We ran r2SCAN on tetragonal Ga₂ScYN₄ (space group P4/mmm, #123) and found that its average DOS within approximately ±0.2 eV of the Fermi level is 0.090 states/eV per atom.
When monoclinic Ge₂TeSe₄S₂ (space group C2, #5) (-3% [010] uniaxial strain, lateral dimensions fixed) is calculated with HSE06 (remark: doubtful), the calculated band gap Eg is 0.21 eV.